Calculated properties

Task: estimate the HSE06+D3(BJ) result for As<sub>4</sub>SeS<sub>3</sub>Cl<sub>4</sub> (Cm).
Answer: formation energy -0.43 eV per atom

Task: estimate the DFT (r2SCAN) result for Zn5Se2Te3 (I-4m2).
Answer: formation energy -0.66 eV per atom